| formula | symmetry | system | method | remark | result |
|---|---|---|---|---|---|
| polar orthorhombic HfO₂ | Pca2₁ | Zr substituting for Hf adjacent to F substituting for O, charge 0, spin 1/2, on the O site with 3 Hf at a mean 2.10 Å, about C1 symmetry, nucleus: Zr with 6 O at 2.10 to 2.38 Å and 1 F at 2.21 Å, part of the defect and with the most spin | PBEsol on HSE06 geometries | not checked against measurements; the electron may be partly the host's own | quadrupole interaction constant eQV_zz/h for zirconium-91 23.3 MHz |
| HfZrO4 | Pc | Mg on Hf's site next to W on Hf's site, polar orthorhombic phase, Hf and Zr in alternate (001) planes, charge +1, spin 1/2, about C1 symmetry, nucleus: Zr with 7 O at 2.02 to 2.28 Å, 2.28 Å from the atom with the most spin | r2SCAN on HSE06 geometries | - | quadrupole interaction constant eQV_zz/h for zirconium-91 -32.0 MHz; spin density integrated over the atom's Voronoi cell -0.012 electrons |
| m-ZrO₂ | - | Y substituting for Zr adjacent to Si substituting for Zr, charge 0, spin 1/2, about C1 symmetry, nucleus: Zr with 7 O at 2.05 to 2.27 Å, 2.27 Å from the atom with the most spin | HSE06 | a lower, rearranged state exists | quadrupole interaction constant eQV_zz/h for zirconium-91 -27.4 MHz; EFG asymmetry parameter η 0.50; spin density integrated over the atom's Voronoi cell -0.006 electrons; s-orbital spin population in the atom's PAW sphere -0.001 electrons; p-projected spin magnetization within the atom's PAW sphere -0.001 electrons; N_d↑ − N_d↓ in the atom's PAW sphere -0.004 electrons |
| alpha-quartz SiO₂ | - | Zr substituting for Si adjacent to S substituting for O, charge +3, spin 1/2, about C1 symmetry, nucleus: Zr with 6 O at 1.88 to 2.63 Å, part of the defect, 3.82 Å from the atom with the most spin | HSE06 | - | quadrupole interaction constant eQV_zz/h for zirconium-91 -56.6 MHz; EFG asymmetry parameter η 0.85; spin density integrated over the atom's Voronoi cell 0.002 electrons; N_d↑ − N_d↓ in the atom's PAW sphere 0.002 electrons |
| zircon-type ZrSiO₄ | - | La substituting for Zr adjacent to La substituting for Zr, charge +2, spin 2, about C2 symmetry, nucleus: Zr with 8 O at 2.05 to 2.30 Å, 2.11 Å from the atom with the most spin, mean of 2 alike | r2SCAN on HSE06 geometries | the defect's images may have set the spin's place | quadrupole interaction constant eQV_zz/h for zirconium-91 21.8 MHz; spin density integrated over the atom's Voronoi cell -0.015 electrons |
| 2H-AlN | - | missing Al atom adjacent to Zr substituting for Al, charge +1, spin 3/2, about Cs symmetry, nucleus: Zr with 5 N at 1.96 to 2.93 Å, part of the defect, 4.45 Å from the atom with the most spin | r2SCAN on HSE06 geometries | the ground state is unsure | quadrupole interaction constant eQV_zz/h for zirconium-91 -28.8 MHz; spin density integrated over the atom's Voronoi cell -0.005 electrons |